{"formula": "orthorhombic Zn₃Pt₂La₃", "sg": "Cmcm", "case": "neutral vacancy on the zinc sublattice, Zn-rich limit", "xc": "r2SCAN", "formation energy [eV]": 0.86}
{"formula": "orthorhombic RhBaSb₂", "sg": "Cmcm", "xc": "r2SCAN+rVV10", "net magnetic moment μ [μ_B/atom]": 0.00}
{"formula": "Ta4CN", "sg": "C2/m", "xc": "r2SCAN", "elastic shear modulus [GPa]": 139, "Young's modulus [GPa]": 358}
{"formula": "(H3O)4HfNbF12", "sg": "P-1", "xc": "r2SCAN+rVV10", "calculated VBM–CBM gap [eV]": 0.99}